First-principles data

Task: estimate the PBE0 result for RbMg₄Sb₃ [P4/mmm].
Answer: volume 31.3 Å³ per atom

Q: What does DFT-r2SCAN give for Cu₄LiAl [C2/m] (+2% uniaxial strain along [001])?
A: The lattice constant a is 8.299 Å, the lattice constant b is 3.458 Å, the lattice constant c is 5.349 Å, the density is 6.604 g/cm³, the mean distance to the nearest neighbour is 2.535 Å and the shortest distance from Li to its first shell of neighbours is 2.540 Å.

Task: estimate the HSE06+BSE result for antimony(III) fluoride [P6₃] (at 4 GPa).
Answer: binding energy of the lowest direct exciton 0.954 eV, energy of the lowest bright exciton 5.127 eV and refractive index at 589 nm with excitons 1.896
Measurements on SbF3 (Ama2) at ambient pressure find a refractive index of 1.667 (at 589 nm, greatest principal value).

Task: estimate the rMS-RPBEl result for anatase (titania).
Answer: hole mass (harmonic mean over directions) 1.470 m_e
As measured, it has a hole mass of 0.8 m_e (anatase, 298 K).

Task: estimate the DFT-PBEsol result for BaCu₂P₂ [P4/nmm] (+3% biaxial strain in the (001) plane, other dimensions held) (remark: doubtful).
Answer: energy relative to the unstrained cell 18.33 meV/atom

Task: estimate the DFT-r2SCAN result for NiPt [Amm2] (+0.5% uniaxial strain along [001]).
Answer: net magnetic moment 0.64 μB per atom
As measured, unstrained NiPt (disordered, Fm-3m) has a saturation moment per atom of 0.25 μB (disordered, vibrating sample magnetometer).

Task: estimate the DFT-HSE06 result for P3Cl14Br [I4/m].
Answer: mean electron effective mass 0.67 electron masses

Task: estimate the EAM (force field) result for CoAg6 [R-3m].
Answer: volume 16.8 Å³ per atom

Task: estimate the DFT-r2SCAN result for BeCd₄Se₃Te₂ [Imm2] (on the lattice of BeZn4Se3Te2).
Answer: hole mass (harmonic mean over directions) 0.271 m_e

Q: What does DFT-PBEsol give for BeZnGe₂N₄ [Ama2]?
A: The hole mass (harmonic mean over directions) is 0.949 m_e.

Task: estimate the PET-OMAD-S+D3(BJ) (machine-learned potential) result for hexagonal delafossite YCuO₂ (+1.2% biaxial strain in the (10-10) plane).
Answer: volume 15.0 Å³ per atom

Q: What does DFT-PBEsol give for ordered In₀.₅Ga₀.₅Se₀.₂₅Te₀.₇₅ [R3m] (-3.6% biaxial strain in the (0001) plane) (remark: doubtful)?
A: The density of states within about 0.2 eV of the Fermi level is 0.370 states/eV per atom and the energy relative to the unstrained cell is 15.73 meV/atom.

Task: estimate the revM11 result for PbCd2STe2 [Imm2].
Answer: calculated smallest direct gap 6.022 eV

Task: estimate the DFT-r2SCAN result for Ca₂AsH [P4/nmm].
Answer: elastic Debye temperature 415.2 K

Q: What does DFT (LDA) give for SrPb₂Te₃ [Immm]?
A: The volume is 33.3 Å³ per atom.

Task: estimate the DFT-PBEsol result for AgCdF₃ [Pm-3m] (remark: doubtful).
Answer: hole mass (harmonic mean over directions) 0.932 m_e